Calculated properties

compound	space group	case	functional	mean atomic volume [Å³/atom]
Sc3SbIn2F14	Imm2	at a pressure of 10 GPa	DFT-r2SCAN	13.7